formula, case, functional, remark, result
clean aluminum (111) surface, "ordered monolayer of the carboxylic acid C5H10O2 (R-COOH → RCOO* + ½ H2, R = butyl), surface density 4.84 molecules per nm², 1 in each cell", r2SCAN+rVV10 on rev-vdW-DF2 geometries, this kind of calculation missed its lab check; such changes were mostly too negative; a thicker slab binds a little more weakly, work function change upon coating -1.93 eV
clean gold (111) surface, "ordered monolayer of the alcohol C12H26O (R-OH → RO* + ½ H2, R = dodecyl), surface density 5.49 molecules per nm², 2 in each cell", rev-vdW-DF2, this kind of calculation missed its lab check; such changes were mostly too negative; without the herringbone reconstruction, work function change upon coating -0.76 eV
bare Ni(111), "ordered monolayer of C6H6O (R-OH → RO* + ½ H2, R = phenyl), 3.21 molecules per nm², 1 per cell", optB88-vdW on rev-vdW-DF2 geometries, this kind of calculation missed its lab check; such changes were mostly too negative; noisy by about 0.05 eV, work function change upon coating -1.44 eV
bare Cu(100), "ordered monolayer of the alcohol C18H38O (R-OH → RO* + ½ H2, R = octadecyl), 5.26 molecules per nm², 2 per cell", BEEF-vdW on rev-vdW-DF2 geometries, this kind of calculation missed its lab check; such changes were mostly too negative, work function change upon coating -1.16 eV
bare La2O3(0001) in its hexagonal polymorph, "ordered monolayer of the carboxylic acid C19H38O2 (R-COOH → RCOO* + H*, R = octadecyl, H* on a surface anion), surface density 3.74 molecules per nm², 2 in each cell", r2SCAN+rVV10 on rev-vdW-DF2 geometries, this kind of calculation missed its lab check; such changes were mostly too negative; includes a rearrangement of the surface, "work function change upon coating (vacuum level shift, no band bending) -0.94 eV"
clean rhodium (111) surface, "ordered monolayer of the phosphonic acid C12H11O3P (R-PO(OH)2 → RPO3H* + ½ H2, R = biphenyl-4-yl), surface density 4.02 molecules per nm², 2 in each cell", BEEF-vdW on rev-vdW-DF2 geometries, this kind of calculation missed its lab check; such changes were mostly too negative, work function change upon coating -1.49 eV
pristine (100) face of ZrN, "ordered monolayer of the thiol C8H18S (R-SH → RS* + ½ H2, R = octyl), surface density 4.77 molecules per nm², 1 in each cell", r2SCAN+rVV10 on rev-vdW-DF2 geometries, this kind of calculation missed its lab check; such changes were mostly too negative, work function change upon coating 1.06 eV
bare Ag(111), "ordered monolayer of the thiol C7H8S (R-SH → RS* + ½ H2, R = benzyl), 3.47 molecules per nm², 1 per cell", optB88-vdW on rev-vdW-DF2 geometries, this kind of calculation missed its lab check; without the metal adatoms that real thiolates bind; such changes were mostly too negative; noisy by about 0.05 eV, work function change upon coating -0.85 eV
clean niobium (110) surface, "ordered monolayer of the phosphonic acid C12H27O3P (R-PO(OH)2 → RPO3H* + ½ H2, R = dodecyl), surface density 5.21 molecules per nm², 2 in each cell", BEEF-vdW on rev-vdW-DF2 geometries, this kind of calculation missed its lab check; such changes were mostly too negative, work function change upon coating -2.27 eV
pristine m-ZrO2(001), "ordered monolayer of the amine C4H11N (R-NH2 → RNH2*, R = butyl), surface density 2.48 molecules per nm², 2 in each cell", rev-vdW-DF2, this kind of calculation missed its lab check; such changes were mostly too negative; the surface may rebuild to a lower form; includes a rearrangement of the surface, "work function change upon coating (vacuum level shift, no band bending) -1.51 eV"
"Si(111), with one OH on each top Si atom", "ordered monolayer of the aminosilane C22H49NSi (O-H* + R-SiMe2(NMe2) → O-SiMe2R* + HNMe2, R = octadecyl), surface density 3.13 molecules per nm², 2 in each cell", BEEF-vdW on rev-vdW-DF2 geometries, this kind of calculation missed its lab check; such changes were mostly too negative, "work function change upon coating (vacuum level shift, no band bending) -0.33 eV"
bare rutile TiO2(110), "ordered monolayer of the amine C4H11N (R-NH2 → RNH2*, R = butyl), 2.61 molecules per nm², 1 per cell", r2SCAN+rVV10 on rev-vdW-DF2 geometries, this kind of calculation missed its lab check; sensitive to the slab's thickness; such changes were mostly too negative, "work function change upon coating (vacuum level shift, no band bending) -2.02 eV"
uncoated rutile-phase SnO2(110), "ordered monolayer of the sulfonic acid C18H38O3S (R-SO3H → RSO3* + H*, R = octadecyl, H* on a surface anion), surface density 3.11 molecules per nm², 2 in each cell", BEEF-vdW on rev-vdW-DF2 geometries, this kind of calculation missed its lab check; sensitive to the slab's thickness; such changes were mostly too negative, "work function change upon coating (vacuum level shift, no band bending) -1.19 eV"
clean iridium (111) surface, "ordered monolayer of the phosphonic acid C12H11O3P (R-PO(OH)2 → RPO3H* + ½ H2, R = biphenyl-4-yl), surface density 4.49 molecules per nm², 2 in each cell", optB88-vdW on rev-vdW-DF2 geometries, this kind of calculation missed its lab check; such changes were mostly too negative; noisy by about 0.05 eV, work function change upon coating -2.73 eV
pristine (10-10) face of GaN, "ordered monolayer of C6H6O (R-OH → RO* + H*, R = phenyl, H* on a surface anion), surface density 2.43 molecules per nm², 2 in each cell", rev-vdW-DF2, this kind of calculation missed its lab check; such changes were mostly too negative, "work function change upon coating (vacuum level shift, no band bending) -0.86 eV"
"(0001) face of 4H-SiC fully covered with OH, one on each surface Si atom", "ordered monolayer of the silanetriol C11H26O3Si (O-H* + R-Si(OH)3 → O-Si(OH)2R* + H2O, R = undecyl), surface density 4.88 molecules per nm², 2 in each cell", rev-vdW-DF2, "this kind of calculation missed its lab check; on the hexagonally stacked one of this polytype's two terraces; such changes were mostly too negative; the silanes aren't cross-linked; the uncoated slab has two close forms, which differ in work function", "work function change upon coating (vacuum level shift, no band bending) 0.64 eV"
pristine (110) face of RuAl, "ordered monolayer of the phosphonic acid C6H7O3P (R-PO(OH)2 → RPO3* + H2, R = phenyl), surface density 3.99 molecules per nm², 2 in each cell", optB88-vdW on rev-vdW-DF2 geometries, this kind of calculation missed its lab check; r2SCAN+rVV10's magnetism here may be an artefact; such changes were mostly too negative; noisy by about 0.05 eV, work function change upon coating -1.36 eV
uncoated wurtzite-phase ZnO (10-10), "ordered monolayer of the thiol C12H23F3S (R-SH → RS* + H*, R = 12,12,12-trifluorododecyl, H* on a surface anion), surface density 2.39 molecules per nm², 2 in each cell", optB88-vdW on rev-vdW-DF2 geometries, this kind of calculation missed its lab check; such changes were mostly too negative, "work function change upon coating (vacuum level shift, no band bending) -0.74 eV"
clean α-Al2O3(1-102) surface, "ordered monolayer of the alcohol C8H18O (R-OH → RO* + H*, R = octyl, H* on a surface anion), surface density 2.74 molecules per nm², 2 in each cell", r2SCAN+rVV10 on rev-vdW-DF2 geometries, this kind of calculation missed its lab check; such changes were mostly too negative, "work function change upon coating (vacuum level shift, no band bending) -0.49 eV"
bare Ga2O3(010) in its β phase, "ordered monolayer of C6H6O (R-OH → RO* + H*, R = phenyl, H* on a surface anion), surface density 1.46 molecules per nm², 1 in each cell", rev-vdW-DF2, this kind of calculation missed its lab check; such changes were mostly too negative; includes a rearrangement of the surface, "work function change upon coating (vacuum level shift, no band bending) -0.18 eV"
α-quartz SiO2(10-10) with 7.6 vicinal silanols per nm², "ordered monolayer of the silanetriol C12H28O3Si (O-H* + R-Si(OH)3 → O-Si(OH)2R* + H2O, R = dodecyl), surface density 3.82 molecules per nm², 1 in each cell", r2SCAN+rVV10 on rev-vdW-DF2 geometries, this kind of calculation missed its lab check; such changes were mostly too negative; the silanes aren't cross-linked, "work function change upon coating (vacuum level shift, no band bending) -0.18 eV"
clean ruthenium (10-10) surface, "ordered monolayer of the amine C4H11N (R-NH2 → RNH2*, R = butyl), surface density 4.36 molecules per nm², 1 in each cell", BEEF-vdW on rev-vdW-DF2 geometries, this kind of calculation missed its lab check; such changes were mostly too negative, work function change upon coating -2.70 eV
"bare WC(0001), ending in W", "ordered monolayer of the thiol C10H5F17S (R-SH → RS* + ½ H2, R = 1H,1H,2H,2H-perfluorodecyl), surface density 2.73 molecules per nm², 1 in each cell", optB88-vdW on rev-vdW-DF2 geometries, this kind of calculation missed its lab check; such changes were mostly too negative; noisy by about 0.05 eV, work function change upon coating -1.31 eV
clean rhenium (0001) surface, "ordered monolayer of the phosphonic acid C8H19O3P (R-PO(OH)2 → RPO3H* + ½ H2, R = octyl), surface density 5.08 molecules per nm², 1 in each cell", BEEF-vdW on rev-vdW-DF2 geometries, this kind of calculation missed its lab check; such changes were mostly too negative, work function change upon coating -2.59 eV
bare rutile GeO2(110), "ordered monolayer of the amine C10H6F17N (R-NH2 → RNH2*, R = 1H,1H,2H,2H-perfluorodecyl), 3.74 molecules per nm², 2 per cell", rev-vdW-DF2, this kind of calculation missed its lab check; sensitive to the slab's thickness; such changes were mostly too negative, "work function change upon coating (vacuum level shift, no band bending) -1.88 eV"
"bare tetragonal SrTiO3(001), SrO-ended", "ordered monolayer of the carboxylic acid C9H18O2 (R-COOH → RCOO* + H*, R = octyl, H* on a surface anion), surface density 4.95 molecules per nm², 3 in each cell", optB88-vdW on rev-vdW-DF2 geometries, this kind of calculation missed its lab check; such changes were mostly too negative, "work function change upon coating (vacuum level shift, no band bending) 2.02 eV"
pristine m-HfO2(001), "ordered monolayer of the phosphonic acid C11H26NO3P (R-PO(OH)2 → RPO3H* + H*, R = 11-aminoundecyl, H* on a surface anion), surface density 3.79 molecules per nm², 1 in each cell", r2SCAN+rVV10 on rev-vdW-DF2 geometries, this kind of calculation missed its lab check; such changes were mostly too negative; the surface may rebuild to a lower form, "work function change upon coating (vacuum level shift, no band bending) -2.47 eV"
bare NiAl(110), "ordered monolayer of the phosphonic acid C6H7O3P (R-PO(OH)2 → RPO3H* + ½ H2, R = phenyl), 3.46 molecules per nm², 2 per cell", optB88-vdW on rev-vdW-DF2 geometries, this kind of calculation missed its lab check; such changes were mostly too negative; noisy by about 0.05 eV, work function change upon coating -1.89 eV
pristine (10-10) face of AlN, "ordered monolayer of the amine C8H19N (R-NH2 → RNH2*, R = octyl), surface density 2.59 molecules per nm², 2 in each cell", r2SCAN+rVV10 on rev-vdW-DF2 geometries, "this kind of calculation missed its lab check; such changes were mostly too negative; protons moved, so the layer isn't quite the equation's product", "work function change upon coating (vacuum level shift, no band bending) -0.91 eV"
clean tungsten (110) surface, "ordered monolayer of the carboxylic acid C11H5F17O2 (R-COOH → RCOO* + ½ H2, R = 1H,1H,2H,2H-perfluorodecyl), surface density 3.54 molecules per nm², 1 in each cell", rev-vdW-DF2, "this kind of calculation missed its lab check; such changes were mostly too negative; a carboxylate has bent over, and binds through its carbon too", work function change upon coating 0.57 eV
pristine (100) face of TiN, "ordered monolayer of the thiol C11H25NS (R-SH → RS* + ½ H2, R = 11-aminoundecyl), surface density 3.2 molecules per nm², 2 in each cell", optB88-vdW on rev-vdW-DF2 geometries, this kind of calculation missed its lab check; such changes were mostly too negative; noisy by about 0.05 eV, work function change upon coating -0.11 eV
clean tantalum (110) surface, "ordered monolayer of the alcohol C8H18O (R-OH → RO* + ½ H2, R = octyl), surface density 4.35 molecules per nm², 1 in each cell", rev-vdW-DF2, this kind of calculation missed its lab check; such changes were mostly too negative, work function change upon coating -2.29 eV